r²SCAN gives Mg4Sb2O9 (P-3c1, No. 165) a modulus of rigidity of 91 GPa and a Young's modulus E of 230 GPa.

r2SCAN+rVV10 predicts that Ba2As (I4/mmm, No. 139) has a modulus of rigidity of 18 GPa and a Young's modulus E of 45 GPa.